First-principles data

Calculations on the reaction Si-H* + Ru(tmm)(CO)3 → Si-Ru(CO)3(tmm·H)* (Ru(tmm)(CO)3 = tricarbonyl(trimethylenemethane)ruthenium) at a full inhibitor layer of (dimethylamino)trimethylsilane (bound by SiMe3(NMe2) + H* → SiC3H9* + C2H7N; 3.4 per nm²) on silicon (100)-(2×1) surface in which every dimer carries one OH group and one hydrogen atom (OH always on the same side of the row) (surface cell area 1.18 nm², p = 10 Pa) with transition-state theory on rev-vdW-DF2//r2SCAN+rVV10 (remark: not checked against measurements; a surface atom is drawn up, over an unknown barrier; an electron may have moved between the precursor and the surface; from a constrained structure, not a true saddle; its electronic state is in doubt; other bonds change too; with estimated vibrations) yield a log10 of the rate constant from the adsorbed state in s⁻¹ at 250 °C of -44.1.
With transition-state theory on rev-vdW-DF2//r2SCAN+rVV10, we obtain for the reaction O-H* + SiH2I2 → O-SiHI2* + H2 at a full inhibitor layer of (dimethylamino)trimethylsilane (bound by SiMe3(NMe2) + H* → SiC3H9* + C2H7N; 2.8 per nm²), less one molecule per cell, on amorphous SiO2 surface with an OH density of 4.1 nm⁻² (surface cell area 1.45 nm², p = 10 Pa) (remark: not checked against measurements; a higher saddle may lie on the way; an unconfirmed saddle; one patch of a glass that a learned potential made; the slab has a lower form; with estimated vibrations) a log10 of the rate constant from the adsorbed state in s⁻¹ at 400 °C of -1.3.
Calculations on the reaction O-H* + MoO2Cl2 → O-MoO2Cl* + HCl at a full inhibitor layer of pinacolborane (bound by HBpin + H* → BC6H12O2* + H2; 2.7 per nm²) on amorphous Al2O3 surface with an OH density of 7.2 nm⁻² (surface cell area 1.11 nm², p = 10 Pa) with transition-state theory on optB88-vdW//r2SCAN+rVV10 (remark: not checked against measurements; from a constrained structure, not a true saddle; one patch of a glass that a learned potential made; the slab has a lower form; with estimated vibrations) yield a log10 of the rate constant from the adsorbed state in s⁻¹ at 400 °C of 3.9.
With transition-state theory on optB88-vdW//r2SCAN+rVV10, we obtain for the reaction [C4H7O]* + Ru(tmm)(CO)3 → [C4H7O]Ru(tmm)(CO)2* + CO (Ru(tmm)(CO)3 = tricarbonyl(trimethylenemethane)ruthenium) at a full inhibitor layer of butanal (bound by butanal → C4H7O* + ½ H2; 6.1 per nm²) on bare cobalt(0001) (surface cell area 1.47 nm², p = 10 Pa) (remark: not checked against measurements; from a constrained structure, not a true saddle; with estimated vibrations) a log10 of the rate constant from the adsorbed state in s⁻¹ at 250 °C of -46.8.
Calculations on the reaction [C7H7N]H* + Hf(NMe2)4 → [C7H7N]Hf(NMe2)3* + HNMe2 (Hf(NMe2)4 = tetrakis(dimethylamido)hafnium) at a full inhibitor layer of p-toluidine (bound by toluidine + OH* → C7H8N* + H2O; 4.2 per nm²) on amorphous HfO2 surface with an OH density of 6.7 nm⁻² (surface cell area 1.19 nm², p = 10 Pa) with transition-state theory on HSE06-D3(BJ)//r2SCAN+rVV10 (remark: not checked against measurements; from a constrained structure, not a true saddle; one patch of a glass that a learned potential made; with estimated vibrations) yield a log10 of the rate constant from the adsorbed state in s⁻¹ at 250 °C of -39.5.
With transition-state theory on optB88-vdW//r2SCAN+rVV10, we obtain for the reaction Si2Cl6 → Si(SiCl3)Cl2* + Cl* at a full inhibitor layer of aniline (bound by aniline → C6H6N* + ½ H2; 4.5 per nm²) on bare TiN(100) (1.78 nm² cell, gas at 10 Pa) (remark: not checked against measurements; from a constrained structure, not a true saddle; its electronic state is in doubt; the top may be a constrained point on the way into the layer; with estimated vibrations) a log10 of the rate constant from the adsorbed state in s⁻¹ at 400 °C of -2.9.
With transition-state theory on optB88-vdW//r2SCAN+rVV10, we obtain for the reaction HfCp(NMe2)3 → C11H22HfN3* + H* (by C-H scission; HfCp(NMe2)3 = (cyclopentadienyl)tris(dimethylamido)hafnium) at a full inhibitor layer of butyltrihydroxysilane (bound by Si(nBu)(OH)3 → SiC4H11O3* + ½ H2; 5.4 per nm²) on bare tungsten(110) (surface cell area 1.48 nm², p = 10 Pa) (remark: not checked against measurements; a surface atom is drawn up, over an unknown barrier; from a constrained structure, not a true saddle; its electronic state is in doubt; with estimated vibrations) a log10 of the rate constant from the adsorbed state in s⁻¹ at 250 °C of -84.4.
With transition-state theory on rev-vdW-DF2//r2SCAN+rVV10, we obtain for the reaction NH2* + APTES → C9H22NO3Si* + NH3 (APTES = (3-aminopropyl)triethoxysilane) on amorphous Si3N4 with surface densities of 4.3 NH2 and 4.3 NH per nm² (surface cell area 1.16 nm², p = 10 Pa) (remark: this method missed its lab check on sticking probabilities; a higher saddle may lie on the way; crowded by its periodic images; its edge-sharing tetrahedra may be unusually reactive; one patch of a glass that a learned potential made; the slab has a lower form) a log10 of the rate constant from the adsorbed state in s⁻¹ at 250 °C of -2.4.